compound, method, result
bilayer with LaOBr on top of WSe2, r²SCAN+rVV10 with HSE06 band edges, conduction band offset ΔEc (positive if lower in the bottom layer) 1.13 eV
Re (0001) (P63/mmc) grown on As2Se3 (010) (P21/c), r²SCAN+rVV10, shortest film–substrate distance 2.43 Å; interface dipole 0.183 eV
bilayer with SnO on top of GaS, r²SCAN+rVV10 with HSE06 band edges, conduction band offset ΔEc (positive if lower in the bottom layer) 1.38 eV
I4/mmm Gd2BiO2(001) on I4mm BaSrTi2O6(110) [perovskite (100)], r²SCAN+rVV10, shortest film–substrate distance 2.60 Å; interface dipole -0.114 eV